{"formula": "GeTa₄C₄Sn", "sg": "P3m1", "xc": "AM05", "remark": "doubtful: it includes the strain energy of another functional's geometry", "formation energy per atom [eV per atom]": 0.2}